{"formula": "Sr3V2S8", "sg": "R-3m, rhombohedral", "xc": "r2SCAN", "formation energy per atom [eV atom⁻¹]": -1.58}